Computed values

- ferroelectric LiTaO3, magnesium substituting for tantalum: HSE06 (remark: this charge state isn't settled) nearest-neighbour Mg–O distance, charge state -3 2.05 Å, distance of the Mg atom from the lattice site, charge -3 0.10 Å
- o-HfO2 (Pca2_1), magnesium interstitial: r2SCAN nearest-neighbour Mg–O distance, charge state +2 1.89 Å, nearest-neighbour Mg–O distance, charge state +1 1.91 Å, nearest-neighbour Mg–O distance, charge state 0 1.91 Å
- cubic Sc2O3, magnesium interstitial: r2SCAN nearest-neighbour Mg–O distance, charge state +1 2.04 Å, nearest-neighbour Mg–O distance, charge state 0 2.04 Å
- corundum-type Ga2O3, magnesium interstitial: DD-RSH-CAM nearest-neighbour Mg–O distance, charge state +2 2.00 Å
- m-ZrO2, magnesium substituting for zirconium: HSE06 (remark: this charge state isn't settled) nearest-neighbour Mg–O distance, charge state -2 2.04 Å, distance of the Mg atom from the lattice site, charge -2 0.09 Å
- Si2ON2 (Cmc21), interstitial Mg: r2SCAN (remark: this charge state isn't settled) nearest-neighbour Mg–O distance, charge state -2 1.93 Å
- cubic Dy2O3, magnesium substituting for dysprosium, on the 8a site with 6 O neighbours at a mean 2.28 Å: HSE06 nearest-neighbour Mg–O distance, charge state +3 1.93 Å, distance of the Mg atom from the lattice site, charge +3 0.66 Å, nearest-neighbour Mg–O distance, charge state +2 1.96 Å, distance of the Mg atom from the lattice site, charge +2 0.48 Å, nearest-neighbour Mg–O distance, charge state +1 2.01 Å, distance of the Mg atom from the lattice site, charge +1 0.34 Å
- rutile TiO2 (P42/mnm), interstitial Mg: HSE06 nearest-neighbour Mg–O distance, charge state +2 1.87 Å, nearest-neighbour Mg–O distance, charge state +1 1.87 Å
- trigonal YOF, magnesium interstitial: DD-RSH-CAM (remark: this charge state isn't settled) nearest-neighbour Mg–O distance, charge state +2 2.06 Å, nearest-neighbour Mg–O distance, charge state 0 2.06 Å
- ferroelectric LiNbO3, magnesium substituting for niobium: DD-RSH-CAM (remark: this charge state isn't settled) nearest-neighbour Mg–O distance, charge state +3 1.87 Å, distance of the Mg atom from the lattice site, charge +3 0.70 Å
- tausonite (SrTiO3), magnesium substituting for titanium: DD-RSH-CAM nearest-neighbour Mg–O distance, charge state 0 1.93 Å, distance of the Mg atom from the lattice site, charge 0 0.22 Å, nearest-neighbour Mg–O distance, charge state -2 2.04 Å, distance of the Mg atom from the lattice site, charge -2 0.00 Å
- Cu2O (Pn-3m), magnesium substituting for copper: DD-RSH-CAM nearest-neighbour Mg–O distance, charge state +1 1.86 Å, distance of the Mg atom from the lattice site, charge +1 0.01 Å, nearest-neighbour Mg–O distance, charge state 0 1.89 Å, distance of the Mg atom from the lattice site, charge 0 0.01 Å
- HfZrO4 (P-1), magnesium substituting for hafnium, an ordered alloy: DD-RSH-CAM (remark: this charge state isn't settled) nearest-neighbour Mg–O distance, charge state -2 2.04 Å, distance of the Mg atom from the lattice site, charge -2 0.09 Å
- WO3 (P21/c), Mg on W's site: DD-RSH-CAM (remark: this charge state isn't settled) nearest-neighbour Mg–O distance, charge state +2 1.81 Å, distance of the Mg atom from the lattice site, charge +2 1.02 Å, nearest-neighbour Mg–O distance, charge state +1 1.87 Å, distance of the Mg atom from the lattice site, charge +1 0.65 Å, nearest-neighbour Mg–O distance, charge state 0 1.83 Å, distance of the Mg atom from the lattice site, charge 0 0.72 Å
- ceria (CeO2) (Fm-3m), magnesium substituting for cerium: DD-RSH-CAM (remark: this charge state isn't settled) nearest-neighbour Mg–O distance, charge state 0 2.05 Å, distance of the Mg atom from the lattice site, charge 0 0.51 Å, nearest-neighbour Mg–O distance, charge state -2 2.36 Å, distance of the Mg atom from the lattice site, charge -2 0.03 Å
- ZnInGaO4 (R3m), magnesium substituting for gallium: r2SCAN nearest-neighbour Mg–O distance, charge state 0 1.96 Å, distance of the Mg atom from the lattice site, charge 0 0.03 Å, nearest-neighbour Mg–O distance, charge state -1 1.97 Å, distance of the Mg atom from the lattice site, charge -1 0.01 Å